Simulation summary

Task: estimate the PBEsol on HSE06 geometries result for the complex formed by Cu at an interstitial site and a Ca-on-Al substitution (Cu_i–Ca_Al) in alpha-Al2O3 (R-3c) (+1 charge state, S = 1/2, symmetry close to C1).
Answer: total spin population on the Al atoms 0.00 electrons, total spin population on the Ca atoms 0.00 electrons, total spin population on the Cu atoms 0.56 electrons and total spin population on the O atoms 0.43 electrons